Calculated properties

pristine (-111) facet of m-HfO2, I atom (in I3Si; bonded to Si, and to Hf of the surface; one of 2 alike) of reacted SiI4 (split into I3Si (on Hf and O) and I (on Hf)), θ = 0.76 nm⁻²
functional: PBEsol ΔSCF on r2SCAN+rVV10 geometries
remark: its lab check passed, but had no case like this; other products may be lower
BE(I 3d5/2) relative to E_vac of the surface prior to adsorption (single-line experimental calibration): 625.94 eV

bare Ru(0001) slab, I atom (bonded to Ti, and to 3 Ru of the surface; one of 2 alike) of intact adsorbed TiI4, θ = 0.99 nm⁻²
functional: r2SCAN ΔSCF on r2SCAN+rVV10 geometries
remark: its lab check passed, but had no case like this; partly dissociated, with a bond stretched by over 18%; at best metastable, as a reacted form is lower
EB(I 3d5/2) (EF = 0, calibrated to one experimental line): 620.10 eV

bare Mo(110) slab, I atom (bonded to H, and to 2 Mo of the surface) of intact adsorbed HI, θ = 0.89 nm⁻²
functional: PBEsol ΔSCF on r2SCAN+rVV10 geometries
remark: its lab check passed, but had no case like this; at best metastable, as a reacted form is lower
EB(I 3d5/2) (EF = 0, calibrated to one experimental line): 620.94 eV

bare W(110) slab, I atom (bonded to 3 W of the surface) of reacted TiI4 (split into I3Ti (on W) and I (on W)), θ = 0.88 nm⁻²
functional: r2SCAN ΔSCF on r2SCAN+rVV10 geometries
remark: its lab check passed, but had no case like this; other products may be lower
EB(I 3d5/2) (EF = 0, calibrated to one experimental line): 620.44 eV